MACE-MPA-0 (machine-learned potential) run on hexagonal Mg2PtSi in P63/mmc, No. 194, point defect Ni_Pt, sublattice concentration 1/8 finished: substitution energy = 1.4 eV
MACE-MPA-0 (machine-learned potential) run on titanium nitride, point defect B_N, sublattice concentration 1/16 finished: substitution energy = 1.9 eV
optB88-vdW run on tetragonal indium monotelluride in I4/mcm, No. 140, point defect Sb_In (10-fold site), sublattice concentration 1/16 (remark: doubtful: it includes the strain energy of another functional's geometry) finished: substitution energy = 1.9 eV
GGA-PBEsol run on orthorhombic Sn3GeO8 in Immm, No. 71, point defect In_Sn (site 1 of 2), sublattice concentration 1/6 finished: substitution energy = 2.3 eV
PET-OMat-S (machine-learned potential) run on silicon, point defect Al_Si, sublattice concentration 1/54 finished: substitution energy = 0.7 eV
PET-OMAD-S+D3(BJ) (machine-learned potential) run on trigonal GeSSe in P3m1, No. 156, point defect Ta_Ge, sublattice concentration 1/9 finished: substitution energy = -1.8 eV
DFT-LDA run on vacancy-ordered double perovskite Cs2SnCl6 in Fm-3m, Al substituting for Sn, 1 in 4 finished: substitution energy = -0.4 eV
GGA-PBE run on tetragonal CoNiSi4 in P4/mmm, No. 123, point defect Cu_Ni, sublattice concentration 1/4 finished: substitution energy = 1.6 eV
r2SCAN+D3(BJ) run on hexagonal MoSeTe in P-6m2, No. 187, point defect Sb_Te, sublattice concentration 1/8 finished: substitution energy = 1.1 eV
GGA-PBEsol run on GeTiO4 in Cmmm, Nb substituting for Ti, 1 in 4 (remark: doubtful: it includes the strain energy of another functional's geometry) finished: substitution energy = 1.7 eV
PET-MAD-S 1.6 (machine-learned potential) run on monoclinic InNbSe2Te2 in P2/m, No. 10, point defect S_Te, sublattice concentration 1/8 (remark: doubtful: it includes the strain energy of another functional's geometry) finished: substitution energy = -0.8 eV
TPSS run on SiGe in Pm, Al substituting for Si (site 4 of 4), 1 in 16 (remark: doubtful: it includes the strain energy of another functional's geometry) finished: substitution energy = 0.5 eV
GGA-PBEsol run on cubic ReO3 in Pm-3m, Cl substituting for O, 1 in 24 finished: substitution energy = 2.7 eV
r2SCAN meta-GGA run on tetragonal sodium ferrite in P41212, No. 92, point defect Ni_Fe, sublattice concentration 1/8 finished: substitution energy = 2.1 eV
rev-vdW-DF2 run on ZrTiS3Se in P3m1, P substituting for Se, 1 in 4 (remark: doubtful) finished: substitution energy = 1.7 eV
SevenNet-l3i5 (machine-learned potential) run on KLuS2 in C2/m, Bi substituting for S, under -1.5% of biaxial strain in the (10-10) plane, 1 in 18 finished: substitution energy = 4.5 eV
GGA-PBE run on cubic LaIn3 in Pm-3m, No. 221, point defect Y_La, sublattice concentration 1/8 finished: substitution energy = 0.3 eV
GGA-PBE run on orthorhombic LiB2C4 in Cmmm, No. 65, point defect Cl_B, sublattice concentration 1/8 finished: substitution energy = 1.9 eV
revTPSS run on hexagonal Ge3Si in P-6m2, No. 187, point defect In_Ge (site 1 of 3), sublattice concentration 1/24 finished: substitution energy = 1.0 eV
PET-OMAD-S+D3(BJ) (machine-learned potential) run on rhombohedral gallium(II) sulfide in R-3m, No. 166, point defect As_S, +2.4% biaxial strain in the (0001) plane, 1/32 doping finished: substitution energy = 1.4 eV
DFT-LDA run on rhombohedral Rh3Pb2Se2 in R-3m, No. 166, point defect Mn_Pb (6-fold site), sublattice concentration 1/8 (remark: doubtful: it includes the strain energy of another functional's geometry) finished: substitution energy = 1.7 eV
DFT-LDA run on monoclinic Ge2Si in Pm, No. 6, point defect B_Si (site 2 of 4), sublattice concentration 1/8 (remark: doubtful: it includes the strain energy of another functional's geometry) finished: substitution energy = 0.7 eV
PET-MAD-S 1.6 (machine-learned potential) run on Ge3SSeTe, point defect Ga_Ge (next to 3 Se) in a sheet, sublattice concentration 1/12 (remark: doubtful: it includes the strain energy of another functional's geometry) finished: substitution energy = -0.6 eV
rev-vdW-DF2 run on TiMoTe4 in P-6m2, Sb substituting for Mo, 1 in 4 finished: substitution energy = 2.6 eV